Simulation summary

compound & system & functional & remark & +2/0 trap level above the Si$_{0.25}$Ge$_{0.75}$ valence band edge [eV] & +1/0 trap level above the Si$_{0.25}$Ge$_{0.75}$ valence band edge [eV] \\
\hline
O vacancy with added 2 H near the interface of SiO2 on relaxed Si0.25Ge0.75(001) & 0.0 Å into the a-SiO$_2$ from interface 1 & HISS & one site in one model; one charge is only metastable; the passivant doesn't stay bonded at the defect; the same calculation in HSE06 missed its lab check & -1.53 & -3.15 \\